First-principles data

Task: estimate the r2SCAN+rVV10 result for the (11-22) face of nitrogen trifluoride (NF3) (space group P63mc).
Answer: surface energy 0.09 J/m2

Q: What does r2SCAN+rVV10 give for the Tl2CaSe2 (0001) surface (space group R-3m)?
A: The surface energy is 0.18 J/m2.

Task: estimate the r2SCAN meta-GGA result for the Ti3SnO8 (100) surface (space group Pm).
Answer: surface energy 0.70 J/m2

Q: What does r2SCAN+rVV10 give for the K4Tl8La4SeS11 (001) surface (space group Pm)?
A: The surface energy is 0.18 J/m2.

Q: What does r2SCAN+rVV10 give for the Cs5RbIn2Bi2As2 (011) surface (space group C2) (remark: may be polar)?
A: The surface energy is 0.28 J/m2.

Q: What does r2SCAN+rVV10 give for the AgCuMgGeTe4 (101) surface (space group I-4)?
A: The surface energy is 0.48 J/m2.

Q: What does r2SCAN meta-GGA give for the KTa(BO3)2 (0001) surface (space group R-3)?
A: The surface energy is 0.34 J/m2.

Task: estimate the r2SCAN+rVV10 result for the BeIn6As4Se4 (331) surface (space group F-43m) (remark: may be polar).
Answer: surface energy 0.83 J/m2

Q: What does r2SCAN meta-GGA give for the Ba2Te7O16 (001) surface (space group C2)?
A: The surface energy is 0.49 J/m2.

Task: estimate the r2SCAN+rVV10 result for the (10-12) surface of BaAu2 (space group P6/mmm).
Answer: surface energy 0.83 J/m2

Task: estimate the r2SCAN+rVV10 result for the YMoB4 (010) surface (space group Pbam).
Answer: surface energy 3.04 J/m2

Q: What does r2SCAN meta-GGA give for the (011) surface of Ni2Pt (space group Immm)?
A: The surface energy is 2.04 J/m2.

Task: estimate the DFT (PBEsol) result for the Li3Pd2Be13 (10-10) surface (space group P-6m2).
Answer: surface energy 1.93 J/m2

Q: What does r2SCAN+rVV10 give for the NaLiCa4Sb2O2 (112) surface (space group Pmm2)?
A: The surface energy is 0.81 J/m2.

Task: estimate the r2SCAN+rVV10 result for the BaAl2Sb4 (100) surface (space group C2/m) (remark: may be polar).
Answer: surface energy 0.63 J/m2

Task: estimate the r2SCAN+rVV10 result for the pyrite-type tin dioxide (221) surface.
Answer: surface energy 1.81 J/m2

Q: What does r2SCAN meta-GGA give for the Ag3Au3Ge10P12 (40-41) surface (space group R3m) (remark: may be polar)?
A: The surface energy is 0.86 J/m2.

Task: estimate the r2SCAN meta-GGA result for the (010) face of HoYO2(O2) (space group Cm).
Answer: surface energy 1.52 J/m2

Task: estimate the r2SCAN meta-GGA result for the (100) surface of SiTe2O8 (space group P2) (remark: may be polar).
Answer: surface energy 1.36 J/m2

Q: What does r2SCAN meta-GGA give for the LiTi4C3ON (0001) surface (space group R3m)?
A: The surface energy is 0.90 J/m2.

Task: estimate the r2SCAN meta-GGA result for the (111) surface of Co2MnGe (space group Fm-3m).
Answer: surface energy 2.38 J/m2

Q: What does r2SCAN meta-GGA give for the LiLuMo3O8 (0001) surface (space group P63mc) (remark: may be polar)?
A: The surface energy is 1.59 J/m2.

Q: What does r2SCAN meta-GGA give for the α-tellurium dioxide (112) surface?
A: The surface energy is 0.53 J/m2.

Q: What does DFT (PBEsol) give for the Cs7Ag3 (01-16) surface (space group P-3m1)?
A: The surface energy is 0.13 J/m2.